With r2SCAN+rVV10 with HSE06 band edges, we obtain for Rh(111) on Sn-ended SrSnO3(010) (orthorhombic perovskite structure) a Schottky barrier height for electrons of 1.19 eV.
With r2SCAN+rVV10, we obtain for C2/m BaBiO3(111) on Fm-3m MgO(100) a work of separation per unit area of 0.86 J/m2, a shortest interatomic distance across the interface of 1.99 angstrom and an interface dipole barrier of 0.09 eV.
With r2SCAN+rVV10, we obtain for 1L GeS contacted by Cu(100) an unrelaxed separation energy per unit area of 1.240 J/m2, an out-of-plane spacing between the 2D layer and the electrode of 2.214 angstrom, a WF of the contact of 4.661 eV and a vacuum level (VL) shift due to the added sheet of -0.380 eV.
With r2SCAN+rVV10, we obtain for a film of C2 Ni$_5$Ge$_3$(110) on Im-3m W(110) a work of separation per unit area of 4.42 J/m2, a shortest interatomic distance across the interface of 2.39 angstrom and a contact potential difference (CPD) of -0.33 eV.